First-principles data

crystal & symmetry & system & functional & remark & ⟨σ$_{∥}$⟩ (tension positive) [GPa] \\
\hline
TiAg3 & P63/mmc & -1% biaxial strain in the (0001) plane & r²SCAN-L & doubtful & -2.091 \\